Simulation summary

Calculations on ErRh3Zn2 (P-3m1) with DFT (r2SCAN) yield a K0 of 162 GPa.

With DFT (r2SCAN), we obtain for ordered Mg0.25Zn0.75Se (P-43m) (remark: no self-trapped carrier was found) an EST (hole) of 0.00 eV.

Calculations on the (110) surface of Ba8Sr7MgTi16O48 (I4/mmm) with DFT (r2SCAN) yield a surface energy γ of 1.05 J m-2.

With DFT (PBEsol), we obtain for Ti2Te (Pnma) a theoretical density of 6.70 g/cm^3, a signed distance to the hull of all other phases (positive above) of 27 meV atom⁻¹ and a DOS at EF of 0.76 per eV per atom.